Calculated properties

rVV10 predicts that IBrCl₂ in No. 2 (remark: doubtful) has an orientationally averaged effective hole mass (harmonic average) of 2.456 m0. r2SCAN meta-GGA predicts that HgPb3S2Te2 in Cm (remark: doubtful: the gap is so narrow that the bands may be inverted) has an orientationally averaged effective hole mass (harmonic average) of 0.710 m0. r²SCAN+rVV10 gives Sc2GeO5 in Cmc21 an orientationally averaged effective hole mass (harmonic average) of 1.703 m0. r2SCAN meta-GGA gives Tl₂RbCO₃F in No. 11 (remark: doubtful) an orientationally averaged effective hole mass (harmonic average) of 3.914 m0.